Calculated properties

## alpha-Al2O3 (R-3c), C on O's site next to Ga on Al's site, charge 0, C1 symmetry
RPBE at r2SCAN's lattice results
C-Ga bond distance at the defect site: 1.891 Å